DFT results

Crystal; Case; Theory; Remark; Hf 4f7/2 chemical shift referenced to the substrate's own Hf 4f7/2 line [eV]
bare monoclinic HfO2(001); "surface Hf atom (bonded to 6 O; 0.9 Å below the adsorbate-free surface's top heavy atom) beside reacted Si2H6 (split into H5Si2 (on Hf and O) and H (on Hf)), coverage 0.95 per nm²"; HSE06 ΔSCF on r2SCAN+rVV10 geometries; "its lab check passed, but had no case like this; the surface is metastable, as it has a lower form; other products may be lower; less sure for a transition metal in a compound"; -0.02